DFT results

Hg3Ga4I4 (C2/m, no. 12) by r2SCAN+rVV10 -> mean Bader charge (Hg) -0.04 e, mean Bader charge (Ga) 0.54 e, mean Bader charge (I) -0.51 e
Na5US5 (C2/m, no. 12) by r2SCAN shifted to the HSE06 gap -> refractive index at long wavelengths 2.06, electronic permittivity 4.26, refractive index at 589 nm 2.19, birefringence at long wavelengths 0.016, birefringence at 589 nm 0.033, onset of direct absorption at 1 per μm 3.11 eV
Mg2Ru2Si (P4/mbm) by DFT-r2SCAN -> mean Bader basin volume (Mg) 6.0 Å³, mean Bader basin volume (Ru) 26.0 Å³, mean Bader basin volume (Si) 16.1 Å³
RbZnAuS2 (Cmme, no. 67) by r2SCAN+rVV10 -> volume 24.4 Å³/atom
Cs4EuBr6 (R-3c, no. 167) by r2SCAN+rVV10 -> energy of formation -2.13 eV/atom
Zr4N5 (C2/m, no. 12) by DFT-r2SCAN -> shear modulus 124 GPa, Young's modulus 312 GPa, Poisson ratio 0.26, density 6.07 g/cm³, hydrostatic bulk modulus 217 GPa, universal anisotropy index 0.16
LaPt3AuB (P6/mmm, no. 191) by DFT-r2SCAN -> states at the Fermi level 0.37 per eV per atom
Mg6Rh5Cu (Immm, no. 71) by DFT-r2SCAN (remark: metallic, and in good metals electrons carry most of the heat) -> bulk over shear modulus 2.00, longitudinal sound speed 5.40 km/s, transverse sound speed 2.96 km/s, mean sound speed 3.30 km/s, Debye temperature 401 K, minimum lattice thermal conductivity 1.0 W/(m K)